Simulation summary

- lanthanum aluminum tungsten oxide (LaAlWO₆) in P312, (112̄0) face, 5.1-Å-thick slab: hybrid DFT (HSE06) calculated bandgap energy 4.50 eV